Calculated properties

* BaLaNO in Pmc2₁, No. 26, V_Ba (q = 0) defect, supercell of 32 atoms: DFT-r2SCAN (remark: doubtful: it relaxed to a cell whose proportions differ from the given one's by over 8%) net magnetic moment of the simulation cell (spin only) 2 μB, maximum site-projected spin moment 0.617 μB
* Al₃Cu₂ in P3̄m1, No. 164: DFT-HSE06 density of states within about 0.4 eV of the Fermi energy 0.203 states/eV per atom